Calculated properties

rev-vdW-DF2 predicts that the band of the antisymmetric deformation of SiH3 bonded to Si (2 modes per cell) at the reacting site before the step Si2H5* → SiH* + SiH4(g) (at two bonded surface atoms (Si-Si2H5 and Si-H)) on otherwise H-terminated Si(110) (slab model with a cell area of 1.3 nm²) has an intensity-weighted band centre (harmonic) of 912 cm⁻¹.

r2SCAN+rVV10 predicts that the band of the scissor of NH2 bonded to Hf (one mode per cell) at the reacting site after the step O-HfCl3* + NH3 → O-HfCl2(NH2)* + HCl (earlier: HfCl4 binds at O-H and loses Cl as HCl) on α-cristobalite SiO$_{2}$(101) with a single-silanol density of 4.9 nm⁻² (slab model with a cell area of 1.6 nm²) (remark: such values missed their lab check in r2SCAN+rVV10; the product may have lower forms) has a harmonic vibrational wavenumber ν̃ of 1537 cm⁻¹ and a ν̃_harm with H replaced by ²H of 1141 cm⁻¹.